| Compound | System | Theory | Remark | ¹⁴N Fermi contact hyperfine constant [MHz] | b(¹⁴N) in A∥ = a + 2b [MHz] |
|---|---|---|---|---|---|
| β-trisilicon tetranitride | vacancy-hydrogen pair (Vac_N–H_i), charge +1, spin 1/2, on the N site with 3 Si at a mean 1.73 Å, about Cs symmetry, nucleus: N with 3 Si at 1.71 to 1.75 Å, 1.71 Å from the atom with the most spin, mean of 2 alike | r2SCAN on HSE06 geometries | this charge is never the stable one; in a test radical the isotropic part was over 25% off the all-electron value | 12.9 | 2.09 |